First-principles data

With r2SCAN, we obtain for NiPd2Sn4 intermetallic (space group Cm) a minimum distance from Ni to its nearest neighbors of 2.653 angstrom and a largest Ni–ligand distance in the first coordination shell of 2.858 angstrom.
Calculations on palladium nickel silicide (PdNi7Si8) (space group Cm) with r2SCAN yield a minimum distance from Ni to its nearest neighbors of 2.248 angstrom and a largest Ni–ligand distance in the first coordination shell of 2.722 angstrom.
Calculations on Ni3Al5 intermetallic (space group C2/m) with r2SCAN yield a minimum distance from Ni to its nearest neighbors of 2.451 angstrom and a largest Ni–ligand distance in the first coordination shell of 2.808 angstrom.
Calculations on palladium manganese nickel sulfide (Pd6MnNiS8) (space group P2/m) with r2SCAN yield a minimum distance from Ni to its nearest neighbors of 2.206 angstrom and a largest Ni–ligand distance in the first coordination shell of 2.206 angstrom.
With r2SCAN, we obtain for TiWNiAl5 intermetallic (space group P2) a minimum distance from Ni to its nearest neighbors of 2.630 angstrom and a largest Ni–ligand distance in the first coordination shell of 2.879 angstrom.
Calculations on Ba4Ni intermetallic (space group Fdd2) with r2SCAN (remark: doubtful) yield a minimum distance from Ni to its nearest neighbors of 3.006 angstrom.
Calculations on MoCo2NiSi5 (space group Cm) with r2SCAN yield a minimum distance from Ni to its nearest neighbors of 2.307 angstrom and a largest Ni–ligand distance in the first coordination shell of 2.408 angstrom.
With r2SCAN, we obtain for platinum silver nickel silicide (Pt2AgNiSi4) (space group Pm) a minimum distance from Ni to its nearest neighbors of 2.363 angstrom and a largest Ni–ligand distance in the first coordination shell of 2.904 angstrom.
With r2SCAN, we obtain for Co5Pd2Ni5 intermetallic (space group C2/m) a minimum distance from Ni to its nearest neighbors of 2.410 angstrom and a largest Ni–ligand distance in the first coordination shell of 2.645 angstrom.
Calculations on cobalt platinum nickel silicide (CoPtNi6Si8) (space group Pm) with r2SCAN yield a minimum distance from Ni to its nearest neighbors of 2.250 angstrom and a largest Ni–ligand distance in the first coordination shell of 2.762 angstrom.
With r2SCAN, we obtain for CoNi4Si10 (space group C2/m) a minimum distance from Ni to its nearest neighbors of 2.309 angstrom and a largest Ni–ligand distance in the first coordination shell of 2.348 angstrom.
Calculations on nickel tungsten selenide (NiWSe4) (space group P2/c) with r2SCAN yield a minimum distance from Ni to its nearest neighbors of 2.404 angstrom and a largest Ni–ligand distance in the first coordination shell of 2.451 angstrom.
With r2SCAN, we obtain for manganese nickel vanadium oxide (MnNiV2O7) (space group C2) (remark: not the ground state) a minimum distance from Ni to its nearest neighbors of 2.026 angstrom and a largest Ni–ligand distance in the first coordination shell of 2.083 angstrom.
Calculations on Pd3CoPtNi5 intermetallic (space group Pm) with PBEsol yield a minimum distance from Ni to its nearest neighbors of 2.474 angstrom and a largest Ni–ligand distance in the first coordination shell of 2.754 angstrom.
Calculations on Zr2NiGeSi (space group C2/m) with r2SCAN yield a minimum distance from Ni to its nearest neighbors of 2.269 angstrom and a largest Ni–ligand distance in the first coordination shell of 2.431 angstrom.
Calculations on IrNi3Ge2Si2 (space group Pm) with r2SCAN yield a minimum distance from Ni to its nearest neighbors of 2.270 angstrom and a largest Ni–ligand distance in the first coordination shell of 2.852 angstrom.